DFT results

crystal; system; functional; remark; result
a-SiO2 with 4.1 surface OH sites per nm²; band of the Si-H stretch of SiH2 bonded to two O (2 modes per cell) at the reacting site after the step O-H* + O-SiH3* → (O)2SiH2* + H2 (earlier: SiH3(NiPr2) binds at O-H and loses NiPr2 as HNiPr2), slab model with a cell area of 1.5 nm²; rev-vdW-DF2; "not checked against measurements; one small patch, and a learned potential made the glass; the product may have lower forms"; IIR per cell (E ⊥ surface) 63 km/mol
an N dangling bond (backed by three Ga) near the interface of SiO2 on the polar faces of Al0.25Ga0.75N; 1.0 Å into the Al0.25Ga0.75N from interface 2, the N face, (000-1), of Al0.25Ga0.75N against SiO2, total charge 0, reaction: N• + H2 → N-H + H; HISS + transition-state theory with a kT/h prefactor; "one path at one site in one model; not checked against measurements"; "log10(kf/s⁻¹) with zero-point energy correction at 125 °C 7.3; log10(kf/s⁻¹) with zero-point energy correction at 400 °C 9.8; log10(k_rev/s⁻¹) with zero-point energy correction at 125 °C -0.5; log10(k_rev/s⁻¹) with zero-point energy correction at 400 °C 5.2"
t-Hf0.5Zr0.5O2:Cd (P42/nmc) with 6.25% Cd on the cation sublattice and 3.12% charge-compensating V_O on the O sublattice; no applied stress, one SQS realization with cell contents Hf15Zr15Cd2O62; DFT (r2SCAN); "the same calculation in r2SCAN+rVV10 missed its lab check; the tetragonal cell is distorted, and is tetragonal only on average"; "average low-frequency dielectric constant at constant strain 30.8; smallest principal static relative permittivity, strain-clamped 25.1; second-largest principal static permittivity at constant strain 31.2; largest principal low-frequency dielectric constant, clamped (fixed strain) 36.2"
In-Ga-Zn oxide (amorphous, 1:3:2 metal atomic ratio); "O atom (neighbours Ga at 1.82 Å (which has 4 O), Zn at 1.94 Å (4 O), Zn at 1.98 Å (4 O); 2.89 Å from the defect) at an O vacancy (charge +2; the missing O was bonded to 3 Ga; nearest metals Ga at 2.3 Å, Ga at 2.6 Å, Ga at 2.8 Å, Ga at 2.8 Å and Zn at 2.9 Å)"; LAK ΔSCF on r2SCAN geometries; "not checked against measurements; a learned potential made the glass; without the cell's charged background, about 0.2 eV higher per unit of positive charge"; O 1s XPS binding energy shift vs. the mean over O atoms in the defect-free film 0.15 eV